DFT results

At the LC-ωPBE-D3(BJ)/SMD//B3LYP-D4 with no outer waters level, the aqueous equilibrium [TaO(OH)3(H2O)2] + C3H4O4 ⇌ [Ta(C3H2O4)(OH)3(H2O)] + 2 H2O (ligand, in any protonation state: malonate) (remark: not checked against measurements, and ωB97M-V/SMD's mean absolute error on binding constants is 8.1 log units) shows a log10 of the equilibrium constant at 25 °C of 10.1.

According to HISS, self-trapped holes (a peroxide at charge +2) in amorphous In-Ga-Zn oxide (In:Ga:Zn = 2:3:1) (on atoms within a few Å of an O site at the top of the valence band, originally bonded to Zn at 1.92 Å, Zn at 1.94 Å, In at 2.02 Å, Fermi level at the conduction band minimum, against the perfect film) (remark: a learned potential made the glass; not checked against measurements, and a related check on crystals missed; one site in one model) has a formation energy (charge +2) of 4.78 eV.

According to transition-state theory on CCSD(T)//PBE0-D3(BJ), the gas-phase reaction TaF4(NHtBu) → TaF4(NH2) + Me2C=CH2 (remark: not checked against measurements) has a log10 of the high-pressure rate constant in s⁻¹ (200 °C) of -12.2, a log10 of the high-pressure rate constant in s⁻¹ (300 °C) of -7.5 and a log10 of the high-pressure rate constant in s⁻¹ (400 °C) of -4.2.

According to harmonic transition-state theory on RPBE//rev-vdW-DF2, CCHC(CC)CHCHCC* → CCHCCHCHCC* + C2* on Ru(0001) precovered with 7.9 O atoms/nm² (1.02 nm² cell) (remark: the layer rearranges into a higher form than its reference, and a lower one may exist) has a log10 of the forward rate constant in s⁻¹ (200 °C) of -1.8, a log10 of the forward rate constant in s⁻¹ (300 °C) of 0.8, a log10 of the forward rate constant in s⁻¹ (400 °C) of 2.6 and a log10 of the backward rate constant in s⁻¹ (300 °C, per site at unit coverages) of 7.5.

According to PBEsol, the band of the bend of OH bonded to Si (the 2nd highest in wavenumber of 3 such; one mode per cell) at the reacting site after the step O-H* + HfCp(NMe2)3 → O-Hf(C5H5)(NMe2)2* + HNMe2 on hydroxylated (101) face of α-cristobalite SiO<sub>2</sub> with 4.9 OH nm⁻² present as single silanols (1.6 nm² cell) (remark: such values missed their lab check in r2SCAN+rVV10; the product may have lower forms) has a harmonic wavenumber of 1095 cm-1.

According to r2SCAN, the fcc Cu(001) / 3.5 O atoms per nm² / fcc Cu(001) junction (listed from the bottom up, close-packed rows parallel) (remark: this method missed its lab check; an idealized interface) has a work of separation (at the weakest cut) of 2.52 J/m².

According to HSE06 on r2SCAN geometries, an O atom (bonded to 2 In and 2 Zn at 1.98 to 2.27 Å) in amorphous InGaZnO_x (In/Ga/Zn molar ratio 5/1/6) (defect-free, quenched sample 4) (remark: such values missed their lab check; a learned potential made the glass) has a quadrupole coupling C_Q of ¹⁷O of 2.64 MHz.

At the PBEsol ΔSCF on r2SCAN+rVV10 geometries level, an N atom (bonded to 3 C, and to Mo of the surface) of intact adsorbed NMe3 on Mo(110) with half a monolayer of O adsorbed at three-fold hollows in a (2×1) pattern (coverage 0.89 per nm²) (remark: not checked against measurements) shows a core-level N 1s binding-energy shift (relative to N bonded to 3 C in gaseous NMe3, after adding the adsorbate-free surface's work function) of 0.02 eV.

At the B3LYP-D4/C-PCM level, the first intermediate in the aqueous cleavage of the Al-O bond of Al(OH)2(H2O)-OAl(OH)2(H2O) (a cluster model of Al2O3) by oxalic acid (3 further explicit waters, etchant at 1 mol/L, a path on which the metal first binds the new group; at this point: with the bond whole and a new group other than water on the metal) shows a Al-O distance (bond to the leaving group) of 1.861 Å.

At the ωB97M-V//ωB97X-D3(BJ) level, gaseous YI (name: yttrium monoiodide) shows a Y 5s share of the orbital emptied by vertical ionization of 79 %, a Y 4d share of the orbital emptied by vertical ionization of 12 %, a share of the orbital emptied by vertical ionization that lies outside the free atoms' occupied shells of 7 % and a root-mean-square radius of the orbital emptied by vertical ionization of 2.1 Å.

At the ωB97M-V//ωB97X-D3(BJ) level, gaseous (CH3)2CS (remark: not checked against measurements) shows an adiabatic ionization energy of 8.47 eV.

According to transition-state theory on rev-vdW-DF2//r2SCAN+rVV10, the reaction S (adatom) + Si (top layer) → S (top layer) + Si (adatom) (an adatom's exchange into the top layer) on bare Si(001)-(2×1) surface, biaxial strain −3.0% (2.22 nm² cell) (remark: not checked against measurements) has a log10 of the rate constant of crossing the barrier in s⁻¹ (400 °C) of 3.2, a log10 of the rate constant of crossing the barrier in s⁻¹ (600 °C) of 5.4, a log10 of the rate constant of crossing the barrier in s⁻¹ (800 °C) of 6.9 and a log10 of the rate constant of crossing the barrier in s⁻¹ (1000 °C) of 7.8.

According to r2SCAN-D4//rev-vdW-DF2, solid Ni(C4H11NO)(acac)2 (C4H11NO has SMILES CN(C)CCO) (molecular crystal, space group P-1, 2 formula units per primitive cell) (remark: the same calculation in rev-vdW-DF2 missed its lab check on differences between like compounds) has a static sublimation energy (no vibrations) of 145.9 kJ/mol, a sublimation enthalpy at 298 K of 140.9 kJ/mol and a D4 dispersion part of the static sublimation energy of 74.0 kJ/mol.

At the LAK on r2SCAN geometries level, an O atom (bonded to 3 Ga; 2.48 Å from the defect) at interstitial H (charge -1; as H on metal; nearest metals Ga at 1.5 Å, Ga at 2.7 Å, In at 2.8 Å, Ga at 3.0 Å and Ga at 3.0 Å) in amorphous In-Ga-Zn oxide (In:Ga:Zn = 1:2:1) (remark: such values missed their lab check; a learned potential made the glass; usually not the lowest form at this charge; includes a lasting rearrangement of the glass) shows a quadrupole coupling C_Q of ¹⁷O of 6.26 MHz.

At the r2SCAN ΔSCF level, an In atom (neighbours O at 2.00, 2.06, 2.11 and 2.23 Å; nearest metal In at 3.28 Å; 2.29 Å from the defect) at an O vacancy (charge +2; the missing O was bonded to 4 In; nearest metals In at 2.1 Å, In at 2.3 Å, In at 2.7 Å, In at 2.9 Å and In at 3.2 Å) in amorphous In-Ga-Zn oxide (In:Ga:Zn = 10:1:1) (remark: not checked against measurements; a learned potential made the glass; without the cell's charged background, about 0.2 eV higher per unit of positive charge) shows a core-level In 3d binding-energy shift (relative to its element's mean in the defect-free film) of 0.59 eV.

At the CCSD(T)//ωB97X-D3(BJ) level, the electron-attachment-induced fragmentation of vapor-phase SiHCl<sub>2</sub>Br into SiCl<sub>2</sub>Br⁻ and neutral H (remark: not checked against measurements) shows a thermochemical threshold energy at 0 K of 0.88 eV.